[r2SCAN+rVV10] a-SiO2 functionalized with OH at 4.1 groups/nm², C atom (in C3H10N, which has no bond to the surface; bonded to 3 H and N) of reacted HNEtMe (turned into C3H10N (with H from the slab, with no bond to the surface)), coverage 0.69 per nm² (remark: one small patch, and a learned potential made the glass; the surface is metastable, as it has a lower form; other products may be lower): bond length d(C-H) = 1.09 Å, bond length d(C-N) = 1.47 Å, height above the topmost non-hydrogen atom of the adsorbate-free surface = 1.7 Å